Relaxed structures from a DFT study of these cases:
- RuO4 adsorbed on bare WC(0001), ending in W
- the reaction RuO4 → RuO3* + O* on bare WC(0001), ending in W

They can include metastable forms and reference structures, such as a clean host or a free molecule. Learned potentials proposed many of the starting structures, and made any amorphous part.

A slab (C36O4RuW48), relaxed in r2SCAN+rVV10 with the first 36 atoms held:
89
Lattice="10.0706 0 0 -5.0353 8.7213 0 0 0 25" pbc="T T F"
W 0 0 6
W 5.035 0 6
W 2.518 1.454 6
W 7.553 1.454 6
W 0 2.907 6
W 5.035 2.907 6
W -2.518 4.361 6
W 2.518 4.361 6
W 0 5.814 6
W 5.035 5.814 6
W -2.518 7.268 6
W 2.518 7.268 6
C 1.678 0 7.416
C 6.714 0 7.416
C -0.839 1.454 7.416
C 4.196 1.454 7.416
C 1.678 2.907 7.416
C 6.714 2.907 7.416
C -0.839 4.361 7.416
C 4.196 4.361 7.416
C -3.357 5.814 7.416
C 1.678 5.814 7.416
C -0.839 7.268 7.416
C 4.196 7.268 7.416
W 0 0 8.833
W 5.035 0 8.833
W 2.518 1.454 8.833
W 7.553 1.454 8.833
W 0 2.907 8.833
W 5.035 2.907 8.833
W -2.518 4.361 8.833
W 2.518 4.361 8.833
W 0 5.814 8.833
W 5.035 5.814 8.833
W -2.518 7.268 8.833
W 2.518 7.268 8.833
C 6.715 0.002 10.251
C -0.837 1.45 10.255
C 4.197 1.455 10.251
C 1.677 2.907 10.251
C 6.711 2.903 10.257
C -0.834 4.361 10.257
C 4.192 4.361 10.255
C -3.36 5.819 10.257
C 1.677 5.815 10.251
C -0.837 7.272 10.255
C 4.197 7.266 10.251
C -3.356 8.72 10.251
W 5.038 0.005 11.67
W 7.555 1.447 11.674
W 2.518 1.454 11.663
W 0.005 2.902 11.674
W 5.028 2.905 11.674
W -2.518 4.361 11.657
W 2.512 4.361 11.67
W 0.005 5.819 11.673
W 5.028 5.816 11.674
W -2.516 7.275 11.674
W 2.518 7.268 11.663
W -5.032 8.716 11.67
C 6.722 0.005 13.095
C -0.83 1.437 13.107
C 4.197 1.463 13.095
C 1.67 2.903 13.095
C 6.704 2.891 13.092
C -0.821 4.361 13.092
C 4.177 4.361 13.107
C -3.366 5.831 13.092
C 1.67 5.819 13.095
C -0.83 7.284 13.107
C 4.197 7.258 13.095
C -3.349 8.716 13.095
W 2.518 1.454 14.445
W -2.518 4.361 14.4
W 2.518 7.268 14.445
W 5.064 0.051 14.453
W 7.599 1.454 14.489
W -0.024 2.867 14.489
W 5.013 2.947 14.489
W 2.459 4.361 14.453
W 5.013 5.774 14.489
W -0.023 5.854 14.489
W -2.471 7.267 14.489
W -5.006 8.671 14.453
O -1.734 3.003 15.856
O 5.983 4.361 15.855
O -1.733 5.719 15.856
Ru 7.55 4.363 17.206
O 7.548 4.364 18.842

A slab (C36O4RuW48), relaxed in r2SCAN+rVV10 with the first 36 atoms held:
89
Lattice="10.0706 0 0 -5.0353 8.7213 0 0 0 25" pbc="T T F"
W 0 0 6
W 5.035 0 6
W 2.518 1.454 6
W 7.553 1.454 6
W 0 2.907 6
W 5.035 2.907 6
W -2.518 4.361 6
W 2.518 4.361 6
W 0 5.814 6
W 5.035 5.814 6
W -2.518 7.268 6
W 2.518 7.268 6
C 1.678 0 7.416
C 6.714 0 7.416
C -0.839 1.454 7.416
C 4.196 1.454 7.416
C 1.678 2.907 7.416
C 6.714 2.907 7.416
C -0.839 4.361 7.416
C 4.196 4.361 7.416
C -3.357 5.814 7.416
C 1.678 5.814 7.416
C -0.839 7.268 7.416
C 4.196 7.268 7.416
W 0 0 8.833
W 5.035 0 8.833
W 2.518 1.454 8.833
W 7.553 1.454 8.833
W 0 2.907 8.833
W 5.035 2.907 8.833
W -2.518 4.361 8.833
W 2.518 4.361 8.833
W 0 5.814 8.833
W 5.035 5.814 8.833
W -2.518 7.268 8.833
W 2.518 7.268 8.833
C 6.715 2.908 10.248
C 4.196 4.361 10.243
C 1.678 5.816 10.248
C 1.68 0.002 10.267
C 6.711 0.001 10.252
C -0.839 1.454 10.256
C 4.194 1.451 10.259
C 1.678 2.904 10.259
C -0.837 4.359 10.252
C -3.355 5.814 10.255
C -0.839 7.268 10.256
C 4.195 7.27 10.255
W 0.001 0.002 11.68
W 2.517 1.453 11.692
W 7.553 1.454 11.664
W -0.004 2.911 11.673
W 5.041 2.909 11.657
W -2.512 4.356 11.663
W 2.516 4.367 11.657
W 0 5.814 11.664
W 5.031 5.807 11.662
W -2.516 7.27 11.68
W 2.511 7.271 11.663
W 0.005 8.72 11.673
C 6.704 0 13.104
C -0.85 1.479 13.097
C 4.21 1.452 13.089
C 1.67 2.918 13.089
C 6.72 2.915 13.083
C -0.834 4.353 13.104
C 4.199 4.366 13.072
C 1.682 5.824 13.083
C 6.707 5.797 13.085
C -0.812 7.271 13.097
C 4.184 7.254 13.085
C -3.36 8.715 13.153
W 7.49 1.493 14.437
W 5.015 2.913 14.419
W 2.533 4.346 14.419
W 0.066 5.78 14.437
W 2.59 1.58 14.531
W -0.012 2.894 14.502
W 7.557 4.351 14.479
W 5.02 5.788 14.476
W -2.473 7.167 14.478
W 2.507 7.266 14.479
W -0.006 8.705 14.503
W 4.926 8.709 14.478
O 6.702 5.812 15.749
O 4.2 7.257 15.749
O 3.26 0.049 15.819
O 0.931 1.394 15.82
Ru -3.701 8.126 16.405

A slab (C36O4RuW48), relaxed in r2SCAN+rVV10 with the first 36 atoms held:
89
Lattice="10.0706 0 0 -5.0353 8.7213 0 0 0 25" pbc="T T F"
W 0 0 6
W 5.035 0 6
W 2.518 1.454 6
W 7.553 1.454 6
W 0 2.907 6
W 5.035 2.907 6
W -2.518 4.361 6
W 2.518 4.361 6
W 0 5.814 6
W 5.035 5.814 6
W -2.518 7.268 6
W 2.518 7.268 6
C 1.678 0 7.416
C 6.714 0 7.416
C -0.839 1.454 7.416
C 4.196 1.454 7.416
C 1.678 2.907 7.416
C 6.714 2.907 7.416
C -0.839 4.361 7.416
C 4.196 4.361 7.416
C -3.357 5.814 7.416
C 1.678 5.814 7.416
C -0.839 7.268 7.416
C 4.196 7.268 7.416
W 0 0 8.833
W 5.035 0 8.833
W 2.518 1.454 8.833
W 7.553 1.454 8.833
W 0 2.907 8.833
W 5.035 2.907 8.833
W -2.518 4.361 8.833
W 2.518 4.361 8.833
W 0 5.814 8.833
W 5.035 5.814 8.833
W -2.518 7.268 8.833
W 2.518 7.268 8.833
C 1.678 0 10.243
C 1.671 2.907 10.248
C 1.678 5.814 10.243
C -0.836 7.274 10.248
C 4.2 7.262 10.248
C 6.716 0.004 10.256
C 4.199 1.457 10.257
C 9.227 1.454 10.257
C 6.714 2.907 10.277
C -0.844 4.36 10.256
C 4.199 4.357 10.257
C -3.355 5.81 10.256
W 5.037 0.003 11.671
W 2.512 1.454 11.656
W 7.553 1.454 11.698
W -0.003 2.907 11.671
W 5.036 2.907 11.699
W -2.518 4.361 11.699
W 2.512 4.36 11.656
W 0.002 5.82 11.656
W 5.037 5.811 11.671
W -2.514 7.273 11.656
W 2.521 7.263 11.656
W -5.033 8.716 11.656
C 1.679 0 13.067
C -0.821 1.438 13.094
C 4.173 1.446 13.094
C 1.648 2.907 13.076
C -0.821 4.376 13.094
C 4.173 4.369 13.094
C -3.352 5.838 13.094
C 1.678 5.814 13.067
C 4.212 7.241 13.076
C -0.824 7.295 13.076
C 1.683 8.698 13.093
C 6.714 2.907 13.171
W 2.466 1.467 14.427
W 2.466 4.347 14.427
W 0.014 5.866 14.427
W 2.555 7.23 14.427
W -2.48 7.306 14.427
W 5.05 8.67 14.427
W 5.054 0.033 14.492
W 7.64 1.302 14.524
W -0.038 2.907 14.492
W 4.86 2.907 14.524
W -2.43 4.512 14.524
W 5.054 5.782 14.491
O 5.921 1.534 15.795
O 8.301 2.906 15.794
O 5.918 4.283 15.795
Ru 6.715 2.91 17.136
O 6.726 2.905 18.764

A slab (C36O4RuW48), relaxed in r2SCAN+rVV10 with the first 36 atoms held:
89
Lattice="10.0706 0 0 -5.0353 8.7213 0 0 0 25" pbc="T T F"
W 0 0 6
W 5.035 0 6
W 2.518 1.454 6
W 7.553 1.454 6
W 0 2.907 6
W 5.035 2.907 6
W -2.518 4.361 6
W 2.518 4.361 6
W 0 5.814 6
W 5.035 5.814 6
W -2.518 7.268 6
W 2.518 7.268 6
C 1.678 0 7.416
C 6.714 0 7.416
C -0.839 1.454 7.416
C 4.196 1.454 7.416
C 1.678 2.907 7.416
C 6.714 2.907 7.416
C -0.839 4.361 7.416
C 4.196 4.361 7.416
C -3.357 5.814 7.416
C 1.678 5.814 7.416
C -0.839 7.268 7.416
C 4.196 7.268 7.416
W 0 0 8.833
W 5.035 0 8.833
W 2.518 1.454 8.833
W 7.553 1.454 8.833
W 0 2.907 8.833
W 5.035 2.907 8.833
W -2.518 4.361 8.833
W 2.518 4.361 8.833
W 0 5.814 8.833
W 5.035 5.814 8.833
W -2.518 7.268 8.833
W 2.518 7.268 8.833
C 6.717 2.911 10.245
C -3.356 5.812 10.249
C 4.192 7.266 10.245
C 1.68 8.72 10.249
C 1.681 0.002 10.253
C -0.838 1.454 10.257
C 4.193 1.452 10.253
C 1.677 2.909 10.258
C -0.838 4.36 10.262
C 4.195 4.36 10.257
C 1.679 5.813 10.262
C -0.84 7.269 10.252
W 5.034 0 11.662
W 2.512 1.463 11.678
W 7.547 1.451 11.66
W 0.003 2.908 11.683
W 5.047 2.907 11.66
W -2.518 4.36 11.67
W 2.515 4.359 11.683
W -0.002 5.818 11.675
W 5.04 5.818 11.66
W -2.517 7.269 11.662
W 2.518 7.268 11.67
W 5.029 8.711 11.659
C 1.681 0.006 13.083
C 6.719 0.005 13.095
C 9.218 1.422 13.063
C 4.189 1.454 13.083
C 6.72 2.911 13.096
C -0.842 4.356 13.117
C 4.23 4.356 13.063
C 1.684 5.814 13.117
C 6.706 5.812 13.095
C -0.859 7.303 13.082
C 4.19 7.264 13.095
C 1.677 2.91 13.156
W -2.523 4.384 14.449
W 2.5 7.284 14.449
W 5.069 0.011 14.464
W 2.542 1.412 14.504
W 7.585 1.462 14.46
W -0.039 2.883 14.535
W 5.057 2.89 14.474
W 2.558 4.383 14.535
W 5.012 5.791 14.46
W -0.041 5.886 14.486
W -2.544 7.244 14.464
W 5.04 8.694 14.474
O 4.226 1.405 15.679
O 9.21 1.408 15.676
O 4.246 4.357 15.676
O -3.33 8.671 15.679
Ru 0.825 4.384 16.235

A slab (C36O4RuW48), relaxed in r2SCAN+rVV10 with the first 36 atoms held:
89
Lattice="10.0706 0 0 -5.0353 8.7213 0 0 0 25" pbc="T T F"
W 0 0 6
W 5.035 0 6
W 2.518 1.454 6
W 7.553 1.454 6
W 0 2.907 6
W 5.035 2.907 6
W -2.518 4.361 6
W 2.518 4.361 6
W 0 5.814 6
W 5.035 5.814 6
W -2.518 7.268 6
W 2.518 7.268 6
C 1.678 0 7.416
C 6.714 0 7.416
C -0.839 1.454 7.416
C 4.196 1.454 7.416
C 1.678 2.907 7.416
C 6.714 2.907 7.416
C -0.839 4.361 7.416
C 4.196 4.361 7.416
C -3.357 5.814 7.416
C 1.678 5.814 7.416
C -0.839 7.268 7.416
C 4.196 7.268 7.416
W 0 0 8.833
W 5.035 0 8.833
W 2.518 1.454 8.833
W 7.553 1.454 8.833
W 0 2.907 8.833
W 5.035 2.907 8.833
W -2.518 4.361 8.833
W 2.518 4.361 8.833
W 0 5.814 8.833
W 5.035 5.814 8.833
W -2.518 7.268 8.833
W 2.518 7.268 8.833
C 6.714 0.001 10.248
C 6.715 2.907 10.246
C -3.356 5.816 10.248
C -0.84 7.269 10.246
C 4.195 7.267 10.246
C 1.679 0.001 10.251
C -0.839 1.455 10.251
C 4.197 1.454 10.253
C 1.679 2.909 10.252
C -0.839 4.362 10.253
C 4.195 4.359 10.252
C 1.677 5.813 10.252
W 2.515 1.459 11.675
W 7.55 1.454 11.669
W 0.006 2.907 11.675
W 5.043 2.908 11.67
W 2.516 4.358 11.677
W 7.549 4.361 11.665
W -0.003 5.822 11.67
W 5.037 5.813 11.662
W -2.516 7.266 11.669
W 2.516 7.268 11.662
W 0.002 8.718 11.666
W 5.032 8.716 11.668
C 1.671 0.005 13.088
C 6.722 0.002 13.084
C -0.832 1.45 13.087
C 4.202 1.454 13.081
C 1.676 2.902 13.125
C 6.719 2.902 13.109
C -0.842 4.365 13.081
C 4.217 4.351 13.092
C -3.359 5.823 13.084
C 1.66 5.827 13.093
C -0.846 7.27 13.109
C 4.196 7.268 13.091
W 5.022 5.804 14.433
W 2.515 7.251 14.434
W 2.551 1.449 14.524
W 7.587 1.434 14.466
W -0.021 2.933 14.523
W 5.075 2.883 14.484
W 2.539 4.396 14.497
W 7.52 4.397 14.463
W -0.041 5.836 14.485
W -2.552 7.288 14.467
W 0.048 8.712 14.463
W 5.029 8.714 14.483
O 4.326 1.403 15.688
O 9.196 1.446 15.689
O -0.948 4.442 15.688
O -3.347 8.687 15.689
Ru 1.793 3.108 16.307

A slab (C36O4RuW48), relaxed in r2SCAN+rVV10 with the first 36 atoms held:
89
Lattice="10.0706 0 0 -5.0353 8.7213 0 0 0 25" pbc="T T F"
W 0 0 6
W 5.035 0 6
W 2.518 1.454 6
W 7.553 1.454 6
W 0 2.907 6
W 5.035 2.907 6
W -2.518 4.361 6
W 2.518 4.361 6
W 0 5.814 6
W 5.035 5.814 6
W -2.518 7.268 6
W 2.518 7.268 6
C 1.678 0 7.416
C 6.714 0 7.416
C -0.839 1.454 7.416
C 4.196 1.454 7.416
C 1.678 2.907 7.416
C 6.714 2.907 7.416
C -0.839 4.361 7.416
C 4.196 4.361 7.416
C -3.357 5.814 7.416
C 1.678 5.814 7.416
C -0.839 7.268 7.416
C 4.196 7.268 7.416
W 0 0 8.833
W 5.035 0 8.833
W 2.518 1.454 8.833
W 7.553 1.454 8.833
W 0 2.907 8.833
W 5.035 2.907 8.833
W -2.518 4.361 8.833
W 2.518 4.361 8.833
W 0 5.814 8.833
W 5.035 5.814 8.833
W -2.518 7.268 8.833
W 2.518 7.268 8.833
C 6.714 0 10.247
C -0.838 1.452 10.247
C 4.197 1.455 10.247
C 1.679 2.907 10.247
C 1.677 5.814 10.247
C 6.716 2.914 10.254
C -0.846 4.362 10.254
C 4.2 4.366 10.254
C -3.357 5.814 10.273
C -0.846 7.267 10.254
C 4.2 7.263 10.254
C -3.354 8.715 10.254
W 2.516 1.452 11.657
W 7.551 1.455 11.657
W -0.001 2.91 11.657
W 5.038 2.912 11.665
W -2.52 4.365 11.698
W 2.52 4.36 11.657
W -0.005 5.814 11.665
W 5.04 5.814 11.698
W -2.52 7.263 11.698
W 2.52 7.269 11.657
W -5.033 8.717 11.665
W -0.001 8.719 11.657
C 1.682 0 13.093
C 6.714 0 13.078
C -0.833 1.444 13.079
C 4.202 1.464 13.079
C 1.678 2.907 13.078
C 6.717 2.907 13.093
C -0.841 4.358 13.093
C 4.194 4.364 13.093
C 1.667 5.814 13.079
C -0.841 7.271 13.093
C 4.194 7.265 13.093
C -3.357 5.814 13.229
W -0.023 0.039 14.447
W 5.054 0.015 14.43
W 7.557 1.43 14.43
W 2.521 1.478 14.43
W 0.018 2.892 14.43
W 5.013 2.868 14.447
W 2.495 4.352 14.43
W 0.045 5.814 14.447
W 2.495 7.276 14.43
W -2.459 4.26 14.611
W 4.919 5.814 14.611
W -2.46 7.369 14.611
O 7.487 4.471 16.474
O 5.156 5.814 16.476
O -2.583 7.161 16.475
Ru 6.711 5.816 17.543
O 6.709 5.814 19.19

A slab (C36O4RuW48), relaxed in r2SCAN+rVV10 with the first 36 atoms held:
89
Lattice="10.0706 0 0 -5.0353 8.7213 0 0 0 25" pbc="T T F"
W 0 0 6
W 5.035 0 6
W 2.518 1.454 6
W 7.553 1.454 6
W 0 2.907 6
W 5.035 2.907 6
W -2.518 4.361 6
W 2.518 4.361 6
W 0 5.814 6
W 5.035 5.814 6
W -2.518 7.268 6
W 2.518 7.268 6
C 1.679 0 7.416
C 6.714 0 7.416
C -0.839 1.454 7.416
C 4.196 1.454 7.416
C 1.679 2.907 7.416
C 6.714 2.907 7.416
C -0.839 4.361 7.416
C 4.196 4.361 7.416
C -3.357 5.814 7.416
C 1.679 5.814 7.416
C -0.839 7.268 7.416
C 4.196 7.268 7.416
W 0 0 8.833
W 5.035 0 8.833
W 2.518 1.454 8.833
W 7.553 1.454 8.833
W 0 2.907 8.833
W 5.035 2.907 8.833
W -2.518 4.361 8.833
W 2.518 4.361 8.833
W 0 5.814 8.833
W 5.035 5.814 8.833
W -2.518 7.268 8.833
W 2.518 7.268 8.833
C 6.715 0 10.246
C 6.715 2.908 10.248
C -0.839 4.362 10.249
C 1.676 5.815 10.249
C -0.835 1.45 10.255
C 4.193 1.454 10.254
C 1.68 2.905 10.251
C 4.197 4.361 10.251
C -3.357 5.816 10.264
C -0.844 7.267 10.26
C 4.199 7.27 10.262
C -3.358 8.719 10.269
W 0.005 0.003 11.689
W 5.044 0 11.664
W 2.514 1.452 11.68
W 7.555 1.458 11.657
W -0.002 2.912 11.661
W 5.034 2.907 11.658
W -2.517 4.361 11.665
W 2.514 4.358 11.657
W 0 5.814 11.665
W 5.032 5.809 11.673
W -2.521 7.269 11.699
W 2.515 7.267 11.658
C 6.719 0.004 13.072
C -0.835 1.463 13.084
C 4.206 1.456 13.089
C 1.663 2.924 13.078
C 6.707 2.906 13.088
C 4.187 4.345 13.074
C -0.836 4.364 13.104
C 1.665 5.815 13.087
C 6.7 5.792 13.107
C -0.83 7.271 13.095
C 4.188 7.269 13.113
C 1.683 0.002 13.182
W 7.589 1.431 14.43
W 0.01 2.92 14.446
W 7.551 4.295 14.439
W 2.497 4.409 14.433
W 2.51 7.288 14.422
W 5.087 0.016 14.465
W 2.546 1.559 14.49
W 5.048 2.921 14.464
W 0.001 5.819 14.477
W 5.022 5.77 14.493
W 4.98 8.708 14.525
W -2.49 7.19 14.555
O 5.784 7.197 15.685
O 4.268 1.451 15.768
O -0.808 7.34 15.781
Ru 2.86 0.125 16.576
O 1.807 0.192 17.86

A slab (C36O4RuW48), relaxed in r2SCAN+rVV10 with the first 36 atoms held:
89
Lattice="10.0706 0 0 -5.0353 8.7213 0 0 0 25" pbc="T T F"
W 0 0 6
W 5.035 0 6
W 2.518 1.454 6
W 7.553 1.454 6
W 0 2.907 6
W 5.035 2.907 6
W -2.518 4.361 6
W 2.518 4.361 6
W 0 5.814 6
W 5.035 5.814 6
W -2.518 7.268 6
W 2.518 7.268 6
C 1.679 0 7.416
C 6.714 0 7.416
C -0.839 1.454 7.416
C 4.196 1.454 7.416
C 1.679 2.907 7.416
C 6.714 2.907 7.416
C -0.839 4.361 7.416
C 4.196 4.361 7.416
C -3.357 5.814 7.416
C 1.679 5.814 7.416
C -0.839 7.268 7.416
C 4.196 7.268 7.416
W 0 0 8.833
W 5.035 0 8.833
W 2.518 1.454 8.833
W 7.553 1.454 8.833
W 0 2.907 8.833
W 5.035 2.907 8.833
W -2.518 4.361 8.833
W 2.518 4.361 8.833
W 0 5.814 8.833
W 5.035 5.814 8.833
W -2.518 7.268 8.833
W 2.518 7.268 8.833
C 1.677 0.001 10.256
C 6.713 0 10.256
C -0.839 1.452 10.256
C 4.197 1.452 10.256
C 1.679 2.908 10.256
C 6.71 2.901 10.253
C -0.833 4.361 10.253
C 4.195 4.361 10.256
C -3.36 5.82 10.253
C 1.679 5.813 10.256
C -0.839 7.269 10.256
C 4.196 7.269 10.256
W -2.518 4.361 11.64
W 5.036 0.001 11.673
W 7.555 1.448 11.67
W 2.518 1.454 11.667
W 0.004 2.903 11.67
W 5.03 2.906 11.67
W 2.516 4.361 11.673
W 0.004 5.818 11.67
W 5.03 5.815 11.67
W -2.516 7.273 11.67
W 2.518 7.268 11.667
W -5.035 8.72 11.673
C 6.713 0.002 13.114
C -0.842 1.459 13.115
C 4.199 1.454 13.115
C 1.676 2.909 13.115
C 6.707 2.895 13.081
C -0.826 4.361 13.081
C 4.202 4.36 13.115
C -3.364 5.826 13.081
C 1.676 5.812 13.114
C -0.842 7.263 13.115
C 4.199 7.267 13.114
C -3.357 8.719 13.115
W -2.517 4.361 14.389
W -0.021 0.037 14.459
W 7.55 1.448 14.485
W 2.518 1.454 14.45
W 0.006 2.907 14.485
W 5.032 2.902 14.485
W 2.56 4.361 14.46
W 0.006 5.815 14.484
W 5.032 5.819 14.485
W -2.52 7.274 14.485
W 2.518 7.268 14.45
W -0.021 8.685 14.459
O 6.754 2.977 15.751
O -0.922 4.36 15.751
O -3.316 5.744 15.751
Ru 7.548 4.359 17.168
O 7.525 4.355 18.808
